Relaxed structures from a DFT study of these cases:
- an O vacancy with added 2 F near the interface of amorphous HfO2 on amorphous SiO2
- an O vacancy near the interface of amorphous HfO2 on amorphous SiO2

They can include metastable forms and reference structures, such as a clean host or a free molecule. Learned potentials proposed many of the starting structures, and made any amorphous part.

A periodic cell (F2Hf40O149Si35), relaxed in r2SCAN:
226
Lattice="11 0 0 0 11 0 0 0 24.3671" pbc="T T T"
O 6.996 3.701 0.045
Si 7.946 2.381 0.173
Hf 8.022 7.356 0.155
Hf 3.304 10.785 0.205
O 1.185 3.252 0.559
O 0.797 8.748 0.613
O 6.98 1.276 0.925
Hf 4.314 7.621 0.888
O 9.27 2.806 1.054
Hf 10.576 4.608 1.15
O 6.231 8.012 1.208
O 1.639 0.288 1.256
O 9.018 8.726 1.401
Hf 10.805 10.451 1.415
O 8.699 5.843 1.498
Hf 7.236 10.102 1.478
O 3.973 0.923 1.854
O 3.449 9.308 1.857
O 8.968 0.159 1.986
Hf 2.216 2.116 2.074
O 0.659 5.858 2.257
O 4.135 3.407 2.513
O 3.433 6.733 2.461
Hf 5.632 1.984 2.697
O 0.125 1.372 2.872
O 5.826 10.825 2.93
O 7.357 3.042 2.97
O 0.177 9.178 3.02
Hf 9.211 1.899 3.106
O 9.803 4.127 3.216
Hf 7.893 4.998 3.234
Hf 1.603 7.656 3.189
O 7.505 9.141 3.297
O 1.478 3.447 3.407
Hf 9.314 8.313 3.406
Hf 3.721 10.476 3.484
O 5.977 5.521 3.638
Hf 4.009 5.126 3.663
O 2.526 1.02 3.92
Hf 0.39 4.994 4.311
O 10.893 7.109 4.345
O 8.163 0.62 4.37
O 8.345 6.692 4.355
O 2.748 8.773 4.428
O 5.326 1.723 4.626
O 2.179 6.005 4.573
Hf 6.678 10.11 4.857
Hf 1.115 1.981 5.015
O 10 2.34 5.169
O 4.687 10.179 5.195
O 3.852 3.906 5.296
O 9.254 9.126 5.315
O 7.648 4.44 5.451
O 6.158 8.175 5.468
O 4.468 6.304 5.551
O 0.284 0.173 5.692
O 1.263 3.888 5.817
Hf 6.54 6.224 5.754
O 10.186 5.313 5.996
Hf 9.204 0.371 6.091
Hf 4.117 8.381 6.094
Hf 9.82 7.309 6.179
Hf 4.428 2.242 6.338
O 2.406 1.678 6.645
Hf 9.104 3.653 6.576
Hf 2.756 5.164 6.575
O 7.305 10.676 6.704
O 0.49 8.03 7.015
O 8.079 6.8 7.087
O 8.376 1.879 7.15
Hf 0.802 10.063 7.242
O 2.763 9.688 7.287
O 4.86 0.593 7.476
O 3.251 7.003 7.496
O 5.91 2.923 7.575
O 5.073 8.821 7.845
O 9.843 10.442 7.807
O 3.423 3.729 7.945
O 1.239 5.549 7.97
O 5.863 5.775 8.022
O 0.036 3.07 8.074
Hf 6.757 1.04 8.191
Hf 1.827 2.263 8.545
O 8.852 4.29 8.483
O 1.046 0.404 8.75
Hf 1.686 7.438 8.732
Hf 3.952 10.391 8.878
Hf 7.848 6.077 8.997
Hf 5.155 4.034 9.245
Hf 4.88 7.394 9.233
Hf 10.856 4.714 9.262
O 9.823 6.565 9.304
O 0.459 8.932 9.405
O 3.404 1.357 9.509
O 6.012 10.543 9.511
O 8.371 1.069 9.637
O 6.858 7.619 9.723
O 3.202 8.529 9.656
Hf 10.194 10.791 9.812
O 3.856 5.807 9.948
O 6.006 2.252 10.048
O 6.929 4.632 10.178
O 1.417 3.67 10.346
O 8.934 9.21 10.264
O 1.141 6.352 10.421
Hf 8.075 2.885 10.542
Hf 7.041 9.436 10.732
O 10.704 1.331 10.885
Hf 10.486 7.824 10.921
O 4.032 3.688 11.049
O 9.823 3.928 10.969
O 5.197 8.37 11.29
O 3.913 10.62 11.26
Hf 4.229 1.706 11.385
Hf 2.643 5.145 11.43
F 10.827 9.762 11.673
O 8.8 6.876 11.763
Hf 0.262 2.798 11.952
Si 4.191 9.314 12.154
O 7.353 10.688 12.225
O 2.377 1.936 12.316
O 7.957 2.281 12.38
O 0.371 7.289 12.622
O 5.511 1.5 12.866
O 2.891 8.679 12.89
Si 7.061 1.072 13.009
O 3.499 5.92 13.063
F 7.205 8.153 13.143
O 1.04 4.406 13.164
Si 8.435 6.95 13.285
O 5.142 9.705 13.476
O 0.312 1.857 13.741
Si 1.854 1.432 13.793
O 7.702 5.74 14.02
O 2.086 10.87 13.964
Si 0.064 7.462 14.168
O 9.439 7.72 14.27
Si 6.01 8.687 14.324
Si 2.276 9.327 14.257
O 9.68 4.169 14.437
Si 4.315 5.983 14.434
O 5.39 7.244 14.49
O 7.477 0.857 14.569
Si 0.282 4.572 14.615
O 5.073 4.561 14.634
O 0.886 8.703 14.763
O 2.771 2.177 14.888
O 0.407 6.138 15.011
Si 8.363 4.769 15.176
O 7.043 9.351 15.342
O 3.331 9.146 15.481
O 7.227 3.762 15.756
O 3.518 6.234 15.838
Si 7.701 10.832 15.767
O 0.713 3.805 15.967
Si 5.609 3.82 15.98
O 4.983 2.343 16.216
Si 3.427 1.913 16.336
O 9.248 10.827 16.255
O 8.864 5.69 16.403
O 3.161 0.4 16.793
O 0.374 1.313 16.888
Si 3.386 9.828 16.946
O 6.879 0.243 17.087
Si 0.969 2.814 17.209
O 5.057 4.673 17.264
Si 4.284 6.112 17.275
O 2.577 2.782 17.411
Si 10.056 0.555 17.473
O 5.51 7.155 17.473
O 4.851 9.674 17.534
Si 8.965 5.714 18.011
O 2.406 9.039 17.952
Si 6.175 10.281 18.162
O 9.197 1.705 18.25
O 3.21 6.487 18.426
O 10.303 6.472 18.488
O 0.272 3.285 18.598
O 8.832 4.225 18.588
O 7.05 8.975 18.552
O 10.397 10.47 18.625
O 7.752 6.494 18.657
Si 6.508 7.456 18.714
Si 9.74 3.003 19.069
Si 2.631 7.88 19.072
O 5.897 0.15 19.477
O 1.24 7.585 19.764
Si 10.704 7.177 19.888
O 5.842 7.143 20.148
Si 9.86 10.132 20.124
O 3.628 8.446 20.231
O 9.862 8.522 20.239
O 8.366 10.691 20.386
Si 6.964 0.446 20.648
O 7.161 2.035 20.738
O 9.616 2.841 20.681
O 10.502 6.123 21.107
Si 4.658 7.585 21.15
O 10.827 10.86 21.205
Si 8.279 2.818 21.606
O 3.839 6.311 21.712
O 7.726 4.292 21.949
O 6.29 10.94 22.012
O 5.357 8.484 22.318
O 0.938 1.867 22.585
O 5.146 4.255 22.643
Si 0.373 0.329 22.65
Si 10.638 6.569 22.666
O 0.991 7.521 22.655
O 2.537 4.124 22.768
Si 3.815 5.158 22.872
O 8.465 2.028 23.024
Si 6.119 9.727 23.032
O 1.68 10.289 22.961
Si 6.643 4.638 23.119
O 9.383 7.434 23.127
Si 1.935 2.796 23.492
O 6.764 6.167 23.537
Si 1.554 8.696 23.578
O 10.744 5.323 23.701
O 3.159 8.639 23.842
O 7.5 9.349 23.783
O 10.406 0.047 23.882
O 3.09 1.793 24.034
O 3.89 5.932 24.28
O 5.267 10.278 24.314

A periodic cell (F2Hf40O149Si35), relaxed in r2SCAN:
226
Lattice="11 0 0 0 11 0 0 0 24.3671" pbc="T T T"
O 7.068 3.642 0.117
Si 8.028 2.324 0.211
Hf 8.04 7.319 0.198
Hf 3.348 10.757 0.192
O 1.262 3.269 0.56
O 0.863 8.727 0.626
O 7.042 1.202 0.906
Hf 4.333 7.58 0.878
O 9.343 2.735 1.103
Hf 10.603 4.565 1.16
O 6.245 8.014 1.206
O 1.674 0.293 1.25
O 9.036 8.663 1.427
O 8.724 5.782 1.503
Hf 7.277 10.052 1.49
Hf 10.862 10.426 1.467
O 4.022 0.873 1.84
O 3.503 9.281 1.812
O 9.003 0.093 2.015
Hf 2.29 2.107 2.068
O 0.654 5.816 2.273
O 3.439 6.672 2.434
O 4.147 3.346 2.509
Hf 5.659 1.92 2.707
O 0.126 1.241 2.947
O 5.844 10.764 2.923
O 7.378 2.972 2.972
O 0.197 9.1 3.034
Hf 9.223 1.828 3.153
O 9.812 4.071 3.23
Hf 7.906 4.931 3.243
Hf 1.6 7.569 3.203
O 7.521 9.084 3.313
O 1.453 3.382 3.382
Hf 9.325 8.254 3.441
Hf 3.733 10.418 3.474
O 5.984 5.468 3.613
Hf 4.017 5.072 3.67
O 2.551 0.972 3.898
Hf 0.376 4.918 4.339
O 8.155 0.541 4.388
O 8.346 6.628 4.355
O 10.902 7.039 4.393
O 2.776 8.707 4.393
O 5.346 1.654 4.621
O 2.183 5.921 4.56
Hf 6.656 10.047 4.865
Hf 1.095 1.874 4.994
O 9.982 2.268 5.177
O 4.665 10.146 5.208
O 3.87 3.822 5.281
O 9.255 9.048 5.338
O 7.643 4.382 5.448
O 6.117 8.12 5.446
O 4.47 6.228 5.546
Hf 6.529 6.17 5.729
O 0.258 0.099 5.775
O 1.27 3.793 5.796
O 10.169 5.231 6.032
Hf 9.175 0.268 6.115
Hf 4.089 8.332 6.108
Hf 9.807 7.226 6.226
Hf 4.424 2.142 6.337
O 2.403 1.578 6.608
Hf 9.072 3.553 6.612
Hf 2.751 5.074 6.56
O 7.259 10.585 6.717
O 8.326 1.781 7.137
O 8.023 6.772 7.07
O 0.449 7.966 7.09
O 2.724 9.689 7.3
O 3.116 6.96 7.382
Hf 0.759 10.006 7.357
O 4.854 0.509 7.531
O 5.904 2.833 7.569
O 9.721 10.274 7.835
O 3.427 3.614 7.901
O 5.042 8.712 7.877
O 10.959 2.999 7.984
O 1.253 5.391 7.986
O 5.847 5.722 8.027
Hf 6.718 0.937 8.24
Hf 1.791 2.179 8.485
O 8.764 4.21 8.52
Hf 1.637 7.301 8.733
O 0.815 0.442 8.77
Hf 3.951 10.263 8.942
Hf 7.764 6.044 8.971
O 9.81 6.474 9.134
Hf 5.105 3.949 9.212
Hf 10.802 4.573 9.231
Hf 4.859 7.311 9.303
O 3.311 1.224 9.475
O 0.408 8.876 9.497
O 8.427 1.165 9.612
O 3.109 8.397 9.567
O 5.981 10.448 9.667
O 3.769 5.682 9.834
O 6.894 7.594 9.823
Hf 9.939 10.787 9.818
O 5.971 2.172 10.023
O 6.836 4.621 10.2
O 1.389 3.441 10.258
O 1.046 6.146 10.427
Hf 7.961 2.922 10.59
O 9.006 9.161 10.668
Hf 10.377 7.656 10.78
O 9.87 3.612 10.895
O 3.99 3.546 10.986
Hf 6.866 9.353 11.138
O 10.815 0.801 11.236
O 4.935 8.14 11.213
O 3.692 10.467 11.239
Hf 4.208 1.546 11.345
Hf 2.59 4.982 11.36
O 9.085 6.361 11.779
Hf 0.302 2.527 11.898
O 7.718 10.959 11.958
Si 4.258 9.269 12.209
O 2.433 1.857 12.384
O 0.472 7.857 12.398
O 7.835 2.469 12.473
F 7.311 7.861 12.708
O 5.514 1.409 12.798
O 5.668 9.747 12.81
Si 7.099 1.073 12.939
O 1.068 4.326 12.943
O 3.532 5.922 12.871
Si 8.47 6.841 13.157
O 3.189 8.777 13.359
O 0.4 1.923 13.832
Si 1.943 1.497 13.912
Si 0.079 7.633 13.926
O 9.456 7.754 14.046
O 7.728 5.782 14.109
Si 4.337 6.079 14.226
O 2.171 10.962 14.244
O 9.693 4.149 14.265
Si 0.288 4.603 14.372
O 5.459 7.31 14.352
O 7.514 0.683 14.466
O 5.058 4.666 14.586
O 0.453 6.199 14.555
Si 2.281 9.412 14.555
O 0.817 8.781 14.758
O 2.86 2.322 14.956
Si 8.448 4.744 15.129
Si 5.917 8.488 15.329
F 5.047 9.792 15.272
O 7.389 9.126 15.477
O 3.439 6.443 15.572
Si 7.726 10.76 15.736
O 7.226 3.878 15.794
O 0.743 3.994 15.803
Si 5.62 4.078 15.989
O 2.895 9.22 16.045
O 9.168 5.479 16.379
O 9.209 10.963 16.356
Si 3.406 2.182 16.464
O 4.94 2.69 16.453
O 6.683 0.257 16.881
O 0.298 1.557 16.887
O 5.528 7.681 16.889
O 3.211 0.686 17.011
Si 4.215 6.505 16.976
Si 0.865 3.084 17.122
O 5.123 5.172 17.146
Si 3.202 10.128 17.33
O 2.458 3.069 17.439
Si 10.018 0.76 17.509
Si 8.902 5.781 17.933
O 7.57 6.658 18.025
O 4.662 9.847 17.958
O 3.326 7.042 18.178
Si 6.104 10.514 18.167
O 9.121 1.901 18.267
O 0.08 3.639 18.436
Si 6.483 7.716 18.403
O 10.117 6.63 18.526
O 7.05 9.206 18.46
O 2.215 9.527 18.467
O 10.445 10.702 18.656
O 8.619 4.436 18.773
Si 9.637 3.22 19.074
Si 2.575 8.118 19.188
O 6.048 0.461 19.433
O 5.702 7.268 19.724
O 1.264 7.399 19.689
Si 10.69 7.224 19.906
Si 9.946 10.26 20.135
O 9.993 8.649 20.233
O 3.54 8.451 20.441
O 8.439 10.777 20.39
Si 7.065 0.563 20.675
O 9.686 2.981 20.683
O 7.255 2.139 20.854
Si 4.744 7.557 21.045
O 10.457 6.167 21.109
O 10.892 10.942 21.243
O 4.093 6.184 21.586
Si 8.404 2.906 21.684
O 6.351 10.918 21.952
O 7.835 4.361 22.073
O 5.58 8.406 22.148
O 0.983 1.875 22.63
O 0.984 7.526 22.643
Si 0.422 0.34 22.711
O 2.615 4.096 22.713
O 5.227 4.155 22.709
Si 10.637 6.561 22.683
Si 3.913 5.107 22.822
Si 6.198 9.687 22.965
O 1.722 10.279 22.98
O 8.608 2.057 23.061
O 9.37 7.405 23.142
Si 6.694 4.599 23.219
Si 2.009 2.801 23.499
Si 1.596 8.673 23.578
O 10.77 5.306 23.703
O 6.727 6.125 23.651
O 3.206 8.587 23.793
O 7.544 9.327 23.782
O 10.448 0.023 23.926
O 3.154 1.789 24.045
O 3.899 5.933 24.194
O 5.269 10.225 24.186

A periodic cell (F2Hf40O149Si35, charge +1, net moment 1 μB), relaxed in r2SCAN:
226
Lattice="11 0 0 0 11 0 0 0 24.3671" pbc="T T T"
O 7.003 3.639 0.118
Si 7.981 2.337 0.195
Hf 7.975 7.346 0.16
Hf 3.264 10.729 0.231
O 1.145 3.259 0.631
O 0.78 8.647 0.575
O 7.02 1.213 0.937
Hf 4.293 7.562 0.895
O 9.289 2.77 1.099
Hf 10.518 4.612 1.137
O 6.195 8.04 1.232
O 1.558 0.235 1.305
Hf 10.771 10.292 1.338
O 9.008 8.675 1.43
O 8.67 5.795 1.48
Hf 7.247 10.079 1.499
O 3.926 0.866 1.893
O 3.423 9.262 1.857
O 9.022 0.112 2.013
Hf 2.178 2.064 2.106
O 0.596 5.827 2.322
O 4.104 3.349 2.517
O 3.386 6.687 2.484
Hf 5.612 1.939 2.688
O 5.804 10.788 2.93
O 0.163 1.463 2.999
O 7.346 2.972 2.986
O 0.171 9.096 3.019
Hf 9.211 1.859 3.13
O 9.772 4.098 3.239
Hf 7.843 4.94 3.194
Hf 1.594 7.606 3.247
O 7.516 9.136 3.331
Hf 9.296 8.264 3.462
Hf 3.698 10.426 3.494
O 1.553 3.457 3.573
O 5.923 5.465 3.605
Hf 3.953 5.056 3.655
O 2.496 0.947 3.945
Hf 0.308 4.985 4.322
O 8.291 6.631 4.309
O 8.16 0.568 4.394
O 10.877 7.08 4.445
O 2.748 8.731 4.461
O 5.325 1.696 4.622
O 2.146 5.948 4.63
Hf 6.64 10.108 4.864
Hf 1.05 1.851 5.022
O 9.96 2.305 5.21
O 4.649 10.196 5.231
O 3.84 3.877 5.325
O 7.596 4.404 5.434
O 9.238 9.041 5.373
O 6.117 8.178 5.454
O 4.458 6.294 5.559
O 0.233 0.091 5.749
Hf 6.529 6.218 5.685
O 1.257 3.825 5.847
O 10.16 5.253 6.039
Hf 9.154 0.302 6.132
Hf 4.111 8.393 6.127
Hf 4.428 2.187 6.34
Hf 9.835 7.275 6.293
O 2.406 1.615 6.625
Hf 9.016 3.602 6.584
Hf 2.828 5.196 6.595
O 7.249 10.645 6.723
O 8.017 6.769 7.051
O 0.502 8.036 7.104
O 8.351 1.818 7.187
O 2.733 9.727 7.353
Hf 0.773 10.071 7.359
O 3.241 7.014 7.504
O 4.856 0.568 7.55
O 5.909 2.889 7.574
O 0.062 3.121 7.843
O 9.737 10.296 7.836
O 3.429 3.681 7.929
O 1.279 5.506 7.926
O 5.07 8.803 7.893
O 5.843 5.765 8.053
Hf 6.723 1.001 8.253
Hf 1.846 2.235 8.518
O 8.805 4.244 8.52
O 0.795 0.53 8.76
Hf 1.668 7.387 8.76
Hf 7.787 6.084 8.975
O 9.852 6.559 9.03
Hf 3.985 10.317 8.953
Hf 5.107 4.009 9.243
Hf 10.847 4.652 9.19
Hf 4.873 7.35 9.267
O 3.326 1.265 9.513
O 0.42 8.946 9.534
O 8.423 1.173 9.648
O 3.135 8.473 9.634
O 6.036 10.5 9.667
O 6.917 7.664 9.762
Hf 9.98 10.836 9.817
O 3.789 5.752 9.906
O 5.971 2.231 10.03
O 1.401 3.507 10.23
O 6.852 4.67 10.189
O 1.044 6.185 10.382
Hf 8.002 2.985 10.546
O 9.001 9.213 10.661
O 9.902 3.685 10.844
Hf 10.373 7.673 10.761
O 4.001 3.622 11.042
Hf 6.933 9.392 11.07
O 10.804 0.875 11.232
O 5.011 8.213 11.193
O 3.802 10.529 11.267
Hf 4.212 1.632 11.388
Hf 2.622 5.066 11.457
O 8.976 6.374 11.588
Hf 0.31 2.605 11.904
O 7.633 10.932 12.095
Si 4.175 9.236 12.159
O 2.405 1.901 12.362
O 7.88 2.516 12.411
O 0.458 7.705 12.382
F 7.288 7.851 12.628
O 5.531 1.435 12.811
Si 7.13 1.184 12.983
O 1.053 4.375 12.987
O 3.542 5.969 12.973
Si 8.413 6.747 13.036
O 5.586 9.639 12.97
O 3.094 8.759 13.263
O 0.369 1.952 13.808
Si 1.905 1.496 13.892
O 7.664 5.664 13.93
Si 0.046 7.567 13.925
O 9.419 7.606 13.942
O 2.127 10.943 14.114
Si 4.384 6.15 14.346
O 9.7 4.223 14.362
O 5.446 7.431 14.357
Si 5.915 8.968 14.442
O 7.532 0.954 14.531
Si 0.303 4.617 14.467
Si 2.196 9.407 14.495
O 5.111 4.718 14.618
O 0.705 8.829 14.649
O 0.5 6.213 14.66
O 2.838 2.279 14.931
O 7.389 9.35 14.991
Si 8.378 4.806 15.131
F 4.996 9.935 15.285
Si 7.782 10.829 15.649
O 3.549 6.444 15.718
O 7.229 3.865 15.793
O 0.755 3.964 15.875
O 2.833 9.168 15.942
Si 5.609 3.997 15.996
O 9.289 10.94 16.231
O 4.995 2.525 16.289
O 8.927 5.743 16.333
Si 3.451 2.072 16.417
O 6.796 0.096 16.891
O 3.206 0.576 16.931
O 0.369 1.478 16.855
Si 0.947 2.992 17.157
O 5.012 4.894 17.232
Si 4.284 6.361 17.173
O 5.567 7.344 17.338
Si 3.225 10.013 17.257
Si 10.072 0.681 17.445
O 2.546 2.973 17.418
Si 8.945 5.787 17.95
O 4.683 9.743 17.859
Si 6.132 10.349 18.14
O 9.181 1.8 18.231
O 3.234 6.822 18.31
O 2.252 9.397 18.396
O 0.2 3.469 18.518
O 10.293 6.508 18.455
O 8.743 4.318 18.572
O 7.746 6.613 18.561
O 7.023 9.08 18.609
O 10.438 10.59 18.584
Si 6.49 7.556 18.658
Si 9.694 3.119 19.035
Si 2.589 8.031 19.211
O 6.037 0.382 19.357
O 1.25 7.459 19.828
Si 10.684 7.186 19.867
O 5.771 7.168 20.054
Si 9.92 10.194 20.07
O 9.909 8.582 20.168
O 3.561 8.445 20.45
O 8.452 10.784 20.382
Si 7.025 0.494 20.613
O 9.609 2.936 20.656
O 7.168 2.072 20.855
O 10.386 6.145 21.085
Si 4.676 7.533 21.183
O 10.913 10.867 21.17
Si 8.321 2.863 21.644
O 3.916 6.213 21.732
O 6.303 10.822 21.885
O 7.746 4.318 22.047
O 5.426 8.371 22.373
Si 0.38 0.294 22.644
Si 10.582 6.56 22.641
O 0.951 7.491 22.612
O 0.914 1.843 22.66
O 5.144 4.157 22.735
O 2.524 4.078 22.812
Si 3.822 5.088 22.907
Si 6.111 9.706 23.001
O 1.69 10.256 22.991
O 8.551 2.053 23.056
O 9.336 7.423 23.143
Si 6.629 4.584 23.201
Si 1.555 8.633 23.543
Si 1.898 2.783 23.563
O 10.713 5.317 23.691
O 6.697 6.109 23.654
O 3.15 8.568 23.844
O 7.473 9.363 23.823
O 10.377 10.946 23.836
O 3.022 1.782 24.169
O 5.203 10.322 24.213
O 3.861 5.87 24.315

A periodic cell (F2Hf40O149Si35, charge +1, net moment 1 μB), relaxed in r2SCAN:
226
Lattice="11 0 0 0 11 0 0 0 24.3671" pbc="T T T"
O 7.061 3.645 0.115
Si 8.025 2.33 0.206
Hf 8.039 7.327 0.187
Hf 3.35 10.749 0.196
O 1.251 3.273 0.561
O 0.881 8.717 0.652
O 7.046 1.208 0.915
Hf 4.341 7.573 0.876
O 9.339 2.742 1.103
Hf 10.607 4.566 1.151
O 6.249 8.021 1.21
O 1.685 0.285 1.277
O 9.037 8.666 1.427
O 8.724 5.79 1.5
Hf 7.277 10.053 1.487
Hf 10.867 10.427 1.477
O 4.032 0.872 1.84
O 3.509 9.277 1.814
O 9.006 0.093 2.021
Hf 2.308 2.114 2.05
O 0.657 5.818 2.273
O 3.439 6.673 2.437
O 4.154 3.347 2.507
Hf 5.665 1.917 2.7
O 5.843 10.763 2.926
O 0.123 1.247 2.96
O 7.375 2.981 2.971
O 0.193 9.103 3.048
Hf 9.218 1.832 3.141
O 9.809 4.077 3.231
Hf 7.907 4.935 3.216
Hf 1.594 7.571 3.186
O 7.52 9.086 3.316
O 1.461 3.387 3.376
Hf 9.321 8.254 3.433
Hf 3.731 10.419 3.467
O 5.983 5.474 3.609
Hf 4.014 5.073 3.658
O 2.562 0.983 3.893
Hf 0.378 4.918 4.332
O 8.143 0.549 4.384
O 8.336 6.626 4.356
O 10.894 7.034 4.386
O 2.773 8.698 4.395
O 5.356 1.652 4.624
O 2.182 5.921 4.565
Hf 6.65 10.054 4.857
Hf 1.093 1.875 4.967
O 9.973 2.268 5.177
O 4.657 10.141 5.207
O 3.875 3.828 5.284
O 9.256 9.049 5.34
O 7.629 4.375 5.448
O 6.117 8.125 5.449
O 4.469 6.232 5.539
Hf 6.532 6.172 5.694
O 0.257 0.1 5.755
O 1.27 3.786 5.798
O 10.169 5.224 6.032
Hf 9.174 0.279 6.094
Hf 4.089 8.319 6.083
Hf 9.8 7.221 6.21
Hf 4.425 2.145 6.321
Hf 2.748 5.075 6.549
O 2.409 1.571 6.594
Hf 9.059 3.558 6.593
O 7.259 10.591 6.717
O 8.33 1.781 7.142
O 8.019 6.749 7.068
O 0.444 7.954 7.089
O 2.714 9.658 7.301
Hf 0.746 9.998 7.324
O 3.145 6.947 7.41
O 4.85 0.506 7.524
O 5.901 2.828 7.581
O 9.731 10.288 7.819
O 3.42 3.619 7.904
O 5.039 8.716 7.877
O 10.958 2.989 7.996
O 1.247 5.395 7.992
O 5.828 5.715 8.047
Hf 6.723 0.939 8.219
Hf 1.782 2.188 8.447
O 8.763 4.195 8.52
Hf 1.64 7.302 8.728
O 0.847 0.425 8.751
Hf 3.93 10.254 8.89
Hf 7.768 6.017 8.96
Hf 5.094 3.953 9.212
Hf 10.802 4.566 9.234
O 9.8 6.452 9.157
Hf 4.859 7.295 9.28
O 3.323 1.25 9.464
O 0.414 8.875 9.497
O 8.408 1.149 9.625
O 3.131 8.377 9.6
O 5.976 10.447 9.666
O 6.877 7.574 9.818
Hf 9.964 10.785 9.792
O 3.778 5.674 9.859
O 5.948 2.164 10.044
O 6.838 4.602 10.2
O 1.394 3.45 10.257
O 1.047 6.158 10.437
Hf 7.952 2.909 10.592
O 8.992 9.14 10.563
Hf 10.382 7.648 10.78
O 9.852 3.603 10.917
O 4.003 3.546 11.024
Hf 6.91 9.333 11.037
O 10.816 0.807 11.218
O 3.608 10.469 11.168
Hf 4.193 1.547 11.271
O 4.968 8.165 11.265
Hf 2.585 4.991 11.381
O 9.028 6.446 11.8
Hf 0.319 2.527 11.886
O 7.818 10.841 11.989
Si 4.15 9.288 12.131
O 2.452 1.852 12.371
O 0.452 7.89 12.407
O 7.722 2.404 12.47
O 5.593 9.858 12.726
O 5.526 1.061 12.76
F 7.297 7.991 12.77
Si 7.17 0.946 12.944
O 1.063 4.334 12.936
O 3.528 5.94 12.884
Si 8.442 6.926 13.192
O 3.17 8.79 13.33
O 0.41 1.923 13.814
Si 1.954 1.504 13.902
Si 0.072 7.656 13.939
O 7.716 5.846 14.133
O 9.455 7.81 14.076
O 9.671 4.178 14.243
Si 4.333 6.09 14.244
O 2.183 10.968 14.229
Si 0.271 4.616 14.363
O 5.444 7.335 14.372
O 7.545 0.602 14.479
O 0.439 6.211 14.542
O 5.06 4.677 14.589
Si 2.286 9.423 14.557
O 0.831 8.787 14.776
O 2.877 2.33 14.937
Si 8.442 4.781 15.128
F 5.102 9.784 15.233
Si 5.921 8.455 15.413
O 7.403 9.077 15.549
O 3.435 6.439 15.591
O 7.228 3.9 15.783
O 0.726 3.991 15.785
Si 7.761 10.711 15.78
Si 5.623 4.083 15.993
O 2.943 9.229 16.023
O 4.951 2.685 16.436
O 9.173 5.499 16.378
O 9.245 10.933 16.375
Si 3.411 2.191 16.453
O 6.719 0.245 16.904
O 0.314 1.556 16.883
O 5.517 7.666 16.929
O 3.205 0.695 16.997
Si 4.197 6.485 17.004
Si 0.866 3.09 17.113
O 5.117 5.161 17.158
Si 3.214 10.138 17.32
O 2.464 3.09 17.413
Si 10.043 0.756 17.523
Si 8.913 5.786 17.937
O 4.675 9.861 17.939
O 7.577 6.661 18.038
O 3.31 7.029 18.2
Si 6.113 10.517 18.189
O 9.135 1.899 18.262
O 0.086 3.642 18.428
Si 6.49 7.704 18.448
O 2.224 9.527 18.445
O 10.131 6.632 18.526
O 7.039 9.199 18.502
O 10.472 10.71 18.678
O 8.627 4.434 18.764
Si 9.645 3.22 19.071
Si 2.573 8.132 19.195
O 6.04 0.473 19.445
O 1.256 7.44 19.714
O 5.702 7.243 19.754
Si 10.684 7.236 19.911
Si 9.943 10.263 20.145
O 9.962 8.65 20.232
O 3.552 8.471 20.434
O 8.441 10.8 20.385
Si 7.065 0.579 20.681
O 9.69 2.985 20.681
O 7.252 2.155 20.858
O 10.459 6.171 21.109
Si 4.734 7.563 21.063
O 10.89 10.923 21.264
O 4.066 6.202 21.606
Si 8.408 2.916 21.683
O 6.356 10.928 21.959
O 7.844 4.372 22.079
O 5.574 8.415 22.162
O 0.987 1.868 22.634
Si 0.424 0.335 22.723
O 2.613 4.094 22.717
O 5.227 4.166 22.698
Si 10.637 6.564 22.682
O 0.985 7.526 22.657
Si 3.908 5.107 22.828
Si 6.199 9.698 22.968
O 1.725 10.276 23.002
O 8.611 2.063 23.06
O 9.372 7.411 23.14
Si 6.693 4.605 23.216
Si 2.003 2.804 23.502
Si 1.601 8.665 23.595
O 10.765 5.307 23.701
O 6.721 6.13 23.656
O 3.214 8.582 23.798
O 7.546 9.334 23.784
O 10.454 0.025 23.943
O 3.14 1.8 24.081
O 3.9 5.92 24.21
O 5.274 10.237 24.194
